Computed values

[PBEsol ΔSCF on r2SCAN+rVV10 geometries] pristine (101) facet of anatase TiO2, F atom (bonded to Si, and to Ti of the surface; one of 2 alike) of intact adsorbed SiF4, coverage 0.86 per nm² (remark: its lab check passed, but had no case like this; at best metastable, as a reacted form is lower): F 1s core ionization energy (relative to the vacuum level of the surface with no adsorbate, calibrated using one experimental peak) = 691.25 eV
[PBEsol ΔSCF on r2SCAN+rVV10 geometries] clean Ir(111), F atom (bonded to Ta; 3.1 Å above the adsorbate-free surface's top heavy atom; one of 2 alike) of intact adsorbed TaF5, coverage 0.98 per nm² (remark: its lab check passed, but had no case like this): BE(F 1s) relative to the Fermi edge with single-line experimental calibration = 684.43 eV
[LAK ΔSCF on r2SCAN geometries] stack of ZrO2 (monoclinic, (010) orientation) between TiN(001) electrodes with its oxygen content raised by 5.5 atoms/nm², added F atom (bonded to 1 Ti at 2.05 Å and 1 Zr at 2.21 Å with an angle of 154°; 2.1 Å into the monoclinic ZrO2(010) from the electrode's outer plane) at interstitial F (2.1 Å into the monoclinic ZrO2(010) from the electrode's outer plane) in a stack (remark: atoms' shifts narrowly missed their lab check; one small model of the interface; includes a wider rearrangement of the stack; the oxide's binding energies are probably too high): F 1s CEBE (zero at E_F, scale calibrated to one measured line) = 684.41 eV
[PBEsol ΔSCF on r2SCAN+rVV10 geometries] bare Ge(100), with buckled dimers (p(2×2)), F atom (bonded to W; one of 5 alike) of intact adsorbed WF6, coverage 0.78 per nm² (remark: its lab check passed, but had no case like this; partly dissociated, with a bond stretched by over 18%; less sure, as electrons probably drifted into a level that the hole pulls down): F 1s core ionization energy (relative to the vacuum level of the surface with no adsorbate, calibrated using one experimental peak) = 689.93 eV
[r2SCAN ΔSCF on r2SCAN+rVV10 geometries] monoclinic ZrO2(-111) hydroxylated to 4.5 bridged OH groups/nm², F atom (bonded to W, and to Zr of the surface; one of 3 alike) of intact adsorbed WF6, coverage 0.75 per nm² (remark: its lab check passed, but had no case like this; a bond of the surface opens): F 1s core ionization energy (relative to the vacuum level of the surface with no adsorbate, calibrated using one experimental peak) = 689.76 eV
[PBEsol ΔSCF on HSE06+D3(BJ) geometries] amorphous SiO2 on monolayer MoS2, added F atom (bonded to 3 Mo at 2.20 Å; 1.9 Å into the monolayer MoS2 from the interface) at an S vacancy with added 2 F (charge 0; 0.8 Å into the monolayer MoS2 from the interface) in a stack (remark: atoms' shifts narrowly missed their lab check; one small model of the interface; a final state kept from drawing electrons into an empty level): F 1s binding energy referenced to the valence band maximum of monolayer MoS2, single-line calibrated = 685.07 eV
[r2SCAN ΔSCF on r2SCAN+rVV10 geometries] a-HfO2 with F coverage of 6.7 nm⁻², F atom (bonded to Hf of the surface) of intact adsorbed ClF3, coverage 0.84 per nm² (remark: its lab check passed, but had no case like this; one small patch, and a learned potential made the glass; the surface is metastable, as it has a lower form; partly dissociated, with a bond stretched by over 18%; at best metastable, as a reacted form is lower): F 1s core ionization energy (relative to the vacuum level of the surface with no adsorbate, calibrated using one experimental peak) = 689.62 eV
[HSE06 ΔSCF on HSE06+D3(BJ) geometries] amorphous HfO2 film on a monolayer of WSe2, added F atom (bonded to 2 Hf at 2.08 to 2.13 Å with an angle of 105°; 1.4 Å into the amorphous HfO2 from the interface) at an O dangling bond (backed by two Hf) with F in place of the O (charge 0; 1.4 Å into the amorphous HfO2 from the interface) in a stack (remark: atoms' shifts narrowly missed their lab check; one small model of the interface): F 1s binding energy referenced to the valence band maximum of monolayer WSe2, single-line calibrated = 684.70 eV
[PBEsol ΔSCF on r2SCAN+rVV10 geometries] pristine β-Si3N4(0001), F atom (in C5HF6O2; bonded to C; one of 6 alike) of reacted hexafluoroacetylacetone (enol) (split into C5HF6O2 (on N and Si) and H (on N)), coverage 0.67 per nm² (remark: its lab check passed, but had no case like this; the surface is metastable, as it has a lower form; other products may be lower): F 1s core ionization energy (relative to the vacuum level of the surface with no adsorbate, calibrated using one experimental peak) = 693.07 eV
[PBEsol ΔSCF on r2SCAN+rVV10 geometries] clean Al(111), F atom (bonded to Al of the surface) of reacted ClF3 (split into Cl (on Al) and 3 × F (on Al)), coverage 0.91 per nm² (remark: its lab check passed, but had no case like this; other products may be lower): BE(F 1s) relative to the Fermi edge with single-line experimental calibration = 684.78 eV
[HSE06 ΔSCF on r2SCAN+rVV10 geometries] hexagonal La2O3(0001) hydroxylated to 10.0 OH groups/nm², F atom (in F5W; bonded to W, and to 2 La of the surface) of the adsorbed product of the step O-H* + WF6 → O-WF5* + HF, coverage 0.83 per nm² (remark: its lab check passed, but had no case like this; one of several forms of this termination; the surface is metastable, as it has a lower form; the product may have lower forms; a little less sure, as it converged slowly): F 1s core ionization energy (relative to the vacuum level of the surface with no adsorbate, calibrated using one experimental peak) = 687.85 eV
[HSE06 ΔSCF on r2SCAN+rVV10 geometries] fluorinated wurtzite ZnO(10-10) with 11.9 F per nm², surface F atom (bonded to Zn, and to Mo of the adsorbate; 0.1 Å below the adsorbate-free surface's top heavy atom) beside intact adsorbed MoO2Cl2, coverage 0.75 per nm² (remark: its lab check passed, but had no case like this; the surface is metastable, as it has a lower form; partly dissociated, with a bond stretched by over 18%; at best metastable, as a reacted form is lower; a bond of the surface opens): F 1s core ionization energy (relative to the vacuum level of the surface with no adsorbate, calibrated using one experimental peak) = 691.54 eV